calcite-type cobalt carbonate, +3% axial strain along [0001] at fixed cross-section | PBE | calculated bandgap energy: 0.56 eV
monoclinic Ge₃Si₃N₈ [C2, No. 5], +2.4% axial strain along [001] at fixed cross-section | PBE | electron effective mass m*: 0.35 m0
La3Ge2N3O4 [I-4m2] | PBE | ρ: 7.121 g/cc | mean nearest-neighbour (NN) spacing: 2.146 angstrom | unit-cell parameter a: 3.842 angstrom | c: 21.10 angstrom | average distance from the Ge site to its 5 nearest neighbors: 1.926 angstrom
wurtzite SiGe [P63mc] | PBE | atomic volume: 21.9 Å³ per atom